Simulation summary

W (Im-3m), compression ∥ [111], all other σij = 0 | r2SCAN meta-GGA (remark: past the first instability in r2SCAN) | interatomic distance of the W-W neighbours stretched most by the load at 18% strain in compression: 2.832 angstrom | interatomic distance of the W-W neighbours stretched most by the load at 20% strain in compression: 2.850 angstrom | interatomic distance of the W-W neighbours stretched most by the load at 22% strain in compression: 2.876 angstrom | interatomic distance of the W-W neighbours stretched most by the load at 24% strain in compression: 2.896 angstrom | interatomic distance of the W-W neighbours stretched most by the load at 26% strain in compression: 2.915 angstrom | interatomic distance of the W-W neighbours stretched most by the load at 28% strain in compression: 2.942 angstrom